DFT results

[r²SCAN] FeCo₃Al₄ [Im3̄m, no. 229], (3 2 1) surface plane, spin-unpolarized: surface energy = 3.02 J/m2
[r²SCAN] B2 PdCu [Pm3̄m, no. 221], (2 1 0) surface plane: surface energy = 1.84 J/m2
[r²SCAN] Ba₃Ta₄O₁₂ [Im3̄m, no. 229], (1 0 0) surface plane: surface energy = 1.15 J/m2
[r²SCAN] RbBa₂ReO₆ [P2₁/c, no. 14], (0 0 1) surface plane: surface energy = 0.55 J/m2
[r²SCAN+rVV10] Ba₂Sr₂MgCdMo₂O₁₂ [R3̄, no. 148], (101̄4) surface plane: surface energy = 1.27 J/m2
[r²SCAN] MnHf₂O₅ [Cmcm, no. 63], (0 1 1) surface plane: surface energy = 1.19 J/m2
[r²SCAN+rVV10] Ac2MgHfTe6 [P21/c], (10-1) surface (remark: may be polar): surface energy = 0.69 J/m2
[r²SCAN] Ti₄Ru₇As₆ [Im3̄m, no. 229], (3 2 1) surface plane: surface energy = 1.60 J/m2